DFT results

Compound, Space group, Theory, Remark, ΔE relative to the B1 phase [meV per atom]
orthorhombic germanium(II) sulfide, -, MACE-MPA-0 (machine-learned potential), doubtful: it includes the strain energy of another functional's geometry, -61.03
caesium chloride (CsCl), "P6₃/mmc, #194", RPBE+D3, doubtful: it includes the strain energy of another functional's geometry, 80.77
silver monochloride (AgCl), "Pm3̄m, #221", PET-MAD-S 1.6 (machine-learned potential), -, 118.8
germanium(II) telluride (GeTe), "P6₃mc, #186", r²SCAN, doubtful: it includes the strain energy of another functional's geometry, 132.0
VSe, P63/mmc, LDA, doubtful: it includes the strain energy of another functional's geometry, -206.8
zinc blende scandium(III) nitride, "F4̄3m, #216", GGA-PBEsol, -, 374.3
orthorhombic germanium(II) selenide, -, LDA, doubtful: it includes the strain energy of another functional's geometry, 29.97
WC-type NbN, P-6m2, PET-OMAD-S (machine-learned potential), -, -167.6
zinc blende magnesium selenide, -, PET-OMAD-S+D3(BJ) (machine-learned potential), -, 127.1
zinc blende vanadium(III) nitride, "F4̄3m, #216", LDA, doubtful, 236.9